Computed values

At the DFT (PBEsol) level, HfO2:In (Pca2₁, 12.5% cation-site substitution, 3.12% of O sites vacant for charge balance) (stress-free, one quasi-random Hf28In4O62 cell) (remark: not checked against measurements) shows a cell parameter a of 5.231 Å, a b lattice parameter of 5.042 Å and a c lattice parameter of 5.073 Å.
According to RPBE, a single Mo adatom on Zn(0001) (remark: the same calculation in r2SCAN+rVV10 missed its lab check on barriers; functionals disagree on its spin) has a lowest hopping diffusion barrier of 0.828 eV.
At the transition-state theory on RPBE//r2SCAN+rVV10 level, the reaction SiH3CH3(g) → SiH2CH3* + H* (dissociative adsorption) at facing atoms of two dimer rows (bare Si and bare Si) on clean Si(001)-(2×1) (2.36 nm² cell) (remark: r2SCAN+rVV10 missed its lab check on barriers; a lower path may exist; a state with two lone dangling bonds may have a lower, spin-polarized form) shows a base-10 logarithm of the per-site rate (s⁻¹, per free site) of barrier crossing from the gas at 1 Torr and 400 °C of -0.8, a base-10 logarithm of the per-site rate (s⁻¹, per free site) of barrier crossing from the gas at 1 Torr and 600 °C of -0.2, a base-10 logarithm of the per-site rate (s⁻¹, per free site) of barrier crossing from the gas at 1 Torr and 800 °C of 0.2 and a base-10 logarithm of the per-site rate (s⁻¹, per free site) of barrier crossing from the gas at 1 Torr and 1000 °C of 0.5.
According to transition-state theory on ωB97M(2)//PBE0-D3(BJ), the gas-phase reaction Nb(OiPr)5 → Nb(OH)(OiPr)4 + propene (remark: not checked against measurements) has a decadic logarithm of k∞ in s⁻¹ at a temperature of 200 °C of -11.8, a decadic logarithm of k∞ in s⁻¹ at a temperature of 300 °C of -7.4 and a decadic logarithm of k∞ in s⁻¹ at a temperature of 400 °C of -4.3.
According to ωB97X-D3(BJ), the insertion channel of the gas-phase SiH2 + HfI4 reaction leading to Hf(SiH2I)I3 (remark: the bond is only partly broken in the product) has a reaction entropy ΔS_r (298 K, 1 bar) of -140.5 J/(mol K) and a ZPE contribution to the enthalpy of reaction of 14.0 kJ/mol.
According to CCSD(T)//ωB97X-D3(BJ), the gas-phase dissociation TaOBr → TaO + Br (remark: not checked against measurements; a ground state's spin is unsure) has a BDE at 0 K of 3.52 eV.
At the r2SCAN+rVV10 level, an inhibitor layer of ethanol (bound by EtOH + OH* → C2H5O* + H2O) on a-HfO2 (6.7 OH/nm²) (1.19 nm² cell) (remark: this method missed its lab check on layers' densities and losses; one patch of a glass that a learned potential made) shows a reaction energy per added molecule from 5 to 5.9 per nm² of 0.05 eV and a reaction energy per added molecule from 5.9 to 6.7 per nm² of 1.09 eV.
At the HSE06 hybrid DFT level, a substitutional As impurity at the O site (As_O) in monoclinic ZrO2 [P2_1/c] (charge 0, spin 1/2, on the O site with 3 Zr at a mean 2.09 Å, about C1 symmetry, nucleus: Zr with 6 O at 2.03 to 2.27 Å and 1 As at 2.83 Å, 2.83 Å from the atom with the most spin) (remark: this charge is never the stable one; the isotropic part lacks core polarization) shows an axial hyperfine parameter b of ⁹¹Zr (defined by A∥ = a + 2b) of -3.36 MHz.
At the r2SCAN-D4//PBE0-D3(BJ) level, the gas-phase reaction MnCp(CO)2(PH3) → MnCp(CO)2 + PH3 (remark: this method missed its lab check; a ground state's spin is unsure) shows a reaction enthalpy for bond cleavage at 298 K of 170.1 kJ/mol.
At the scalar-relativistic MP2 level, an isolated pair of neutral Bi atoms (lowest electronic state found, relative to the separate atoms) (remark: not checked against measurements; lacks spin-orbit coupling, which matters here) shows a pair interaction energy at an interatomic distance of 2 Å of 4.506 eV, a pair interaction energy at an interatomic distance of 2.2 Å of -0.098 eV, a pair interaction energy at an interatomic distance of 2.4 Å of -2.006 eV and a pair interaction energy at an interatomic distance of 2.6 Å of -1.528 eV.
According to binary-encounter-Bethe (BEB) theory on Hartree-Fock orbitals with an ωB97M-V threshold, gaseous Ni(CO)3(N2) (name: tricarbonyl(dinitrogen)nickel) (remark: not checked against measurements; its ionization threshold is unsure; Hartree-Fock's electronic state may differ from DFT's) has a Maxwellian-averaged ionization rate coefficient at an electron temperature of 2 eV of 3e-16 m³/s, a Maxwellian-averaged ionization rate coefficient at an electron temperature of 3 eV of 1.8e-15 m³/s, a Maxwellian-averaged ionization rate coefficient at an electron temperature of 5 eV of 1.1e-14 m³/s and a Maxwellian-averaged ionization rate coefficient at an electron temperature of 10 eV of 6.6e-14 m³/s.
At the RPBE level, Au [Fm-3m] (in tension along [100], other stresses relaxed) (remark: past the first instability in r2SCAN) shows a true axial stress σ_t under 10% tensile strain of 4.36 GPa, a true axial stress σ_t under 12.5% tensile strain of 5.60 GPa, a true axial stress σ_t under 15% tensile strain of 6.80 GPa, a true axial stress σ_t under 17.5% tensile strain of 7.87 GPa, a true axial stress σ_t under 20% tensile strain of 8.75 GPa and a true axial stress σ_t under 22.5% tensile strain of 9.39 GPa.